{"compound": "zinc-blende ZnS", "space_group": "F-43m", "system": "(110) surface, 9.6 Å film", "method": "RPBE", "remark": "doubtful: it includes the strain energy of another functional's geometry", "surface energy [J/m²]": 0.4}
{"compound": "monoclinic gallium oxide", "system": "(100) surface, 17.9 Å film", "method": "PBE", "remark": "doubtful: it includes the strain energy of another functional's geometry", "surface energy [J/m²]": 0.5}
{"compound": "tetragonal BaAg2As2", "space_group": "I4/mmm, no. 139", "system": "(100) surface, 6.7 Å film", "method": "PBE", "remark": "doubtful: it includes the strain energy of another functional's geometry", "surface energy [J/m²]": 0.8}
{"compound": "orthorhombic indium(I) chloride", "space_group": "Cmcm, no. 63", "system": "(001) surface, 20.3 Å film", "method": "PBEsol", "remark": "doubtful: it includes the strain energy of another functional's geometry", "surface energy [J/m²]": 0.2}
{"compound": "hexagonal silver chloride", "space_group": "P6_3mc, no. 186", "system": "(10-10) surface, 10.9 Å film", "method": "PBEsol", "surface energy [J/m²]": 0.0}
{"compound": "orthorhombic FePtNi", "space_group": "Imm2, no. 44", "system": "(100) surface, 4.0 Å film", "method": "PBE", "surface energy [J/m²]": 2.1}
{"compound": "trigonal AuCuSn2", "space_group": "P-3m1, no. 164", "system": "(11-20) surface, 6.3 Å film", "method": "PBE", "remark": "doubtful: it includes the strain energy of another functional's geometry", "surface energy [J/m²]": 0.7}
{"compound": "tetragonal lanthanum dicarbide", "system": "(001) surface, 6.5 Å film", "method": "r2SCAN", "remark": "doubtful: it includes the strain energy of another functional's geometry", "surface energy [J/m²]": 0.9}
{"compound": "orthorhombic HfTiSi2", "space_group": "Pmc2_1, no. 26", "system": "(010) surface, 5.1 Å film", "method": "PET-OMat-S (machine-learned potential)", "surface energy [J/m²]": 2.2}
{"compound": "Ge2SbAuTe5", "space_group": "P3m1", "system": "(11-20) surface, 6.5 Å film", "method": "PBEsol", "remark": "doubtful: it includes the strain energy of another functional's geometry", "surface energy [J/m²]": 0.4}
{"compound": "rhombohedral rhodium(III) oxide", "space_group": "R-3c, no. 167", "system": "(0001) surface, 4.7 Å film", "method": "PBE", "surface energy [J/m²]": 1.2}
{"compound": "wurtzite ZnSe", "space_group": "P63mc", "system": "(11-20) surface, 6.0 Å film", "method": "WC", "remark": "doubtful: it includes the strain energy of another functional's geometry", "surface energy [J/m²]": 0.5, "lab value": "ZnSe (F-43m): surface energy 0.6 J/m² ((110) face, fracture energy, fracture experiments)"}
{"compound": "monoclinic Nb2W2Mo", "space_group": "C2/m, no. 12", "system": "(100) surface, 19.4 Å film", "method": "SevenNet-l3i5 (machine-learned potential)", "surface energy [J/m²]": 2.6}
{"compound": "monoclinic GeSiO4", "space_group": "Pc, no. 7", "system": "(010) surface, 7.1 Å film", "method": "WC", "remark": "doubtful: it includes the strain energy of another functional's geometry", "surface energy [J/m²]": 1.5}
{"compound": "Ca2SnO4", "space_group": "Pbam", "system": "(010) surface, 14.5 Å film", "method": "PBEsol", "surface energy [J/m²]": 1.3}
{"compound": "orthorhombic silica", "space_group": "Pna2_1, no. 33", "system": "(010) surface, 10.6 Å film", "method": "PBEsol", "surface energy [J/m²]": 2.0, "lab value": "SiO2 (amorphous): mean surface energy 0.26 J/m² (siloxane (Si-O-Si) surface)"}
{"compound": "orthorhombic Na2MnCl4", "space_group": "Pbam, no. 55", "system": "(010) surface, 11.8 Å film", "method": "PBEsol", "surface energy [J/m²]": 0.3}
{"compound": "NiAs-type PtSb", "space_group": "P6_3/mmc, no. 194", "system": "(11-20) surface, 10.6 Å film", "method": "PET-MAD-S 1.6 (machine-learned potential)", "surface energy [J/m²]": 0.8}
{"compound": "monoclinic PdNiGe2", "space_group": "P2_1/m, no. 11", "system": "(010) surface, 7.0 Å film", "method": "rev-vdW-DF2", "remark": "doubtful: it includes the strain energy of another functional's geometry", "surface energy [J/m²]": 1.5}
{"compound": "GaAlP2", "space_group": "P3m1", "system": "(11-20) surface, 9.7 Å film", "method": "revPBE+D3(BJ)", "remark": "doubtful: it includes the strain energy of another functional's geometry", "surface energy [J/m²]": 1.1}
{"compound": "hexagonal molybdenum diboride", "space_group": "P6_3/mmc, no. 194", "system": "(10-10) surface, 10.1 Å film", "method": "PBEsol", "surface energy [J/m²]": 3.1}
{"compound": "trigonal CdZnSe2", "space_group": "P3m1, no. 156", "system": "(11-20) surface, 8.4 Å film", "method": "PBE", "surface energy [J/m²]": 0.2}
{"compound": "Sr2PbO4-type cadmium stannate", "system": "(010) surface, 15.2 Å film", "method": "PBE+D3", "remark": "doubtful: it includes the strain energy of another functional's geometry", "surface energy [J/m²]": 1.1}
{"compound": "rhombohedral Si2CGe", "space_group": "R3m, no. 160", "system": "(11-20) surface, 3.5 Å film", "method": "MACE-MPA-0 (machine-learned potential)", "surface energy [J/m²]": 0.8}